{"compound": "α-cristobalite SiO2(101) with 4.9 single silanols per nm²", "system": "reaction O-SiHCl2* + NH3 → O-SiCl2(NH2)* + H2 (co-reactant's ligand exchange; following O-H* + SiHCl3 → O-SiHCl2* + HCl; the grafted Si is bonded to one O of the surface), 1.63 nm² cell", "method": "HSE06-D3(BJ)//r2SCAN+rVV10", "vacuum-aligned lowest empty level of the slab after reaction and purge of any gaseous product [eV]": -1.29}
{"compound": "(100) surface of Si0.5Ge0.5 whose dimers each carry OH on silicon and H on germanium, on alternate sides of the row", "system": "etch step (*Ge)2(*GeH)Si(OH) + H2O(g) + H2O(g) → (*Ge)2Si(OH)2 + *GeH2 + H2O(g) (H2O breaking the Si-Ge dimer bond, with a second H2O as the proton's relay), cleavage of the 2.46 Å bond of the Si initially coordinated by O at 1.66 Å and Ge at 2.39, 2.39 and 2.46 Å, cell area 1.22 nm²", "method": "HSE06-D3(BJ)//r2SCAN+rVV10", "remark": "its k-points omit Γ, so the gap may be too wide; one random arrangement of the alloy", "lowest unoccupied eigenvalue of the reacted slab, referenced to the vacuum level, with no gas-phase products present [eV]": -3.28}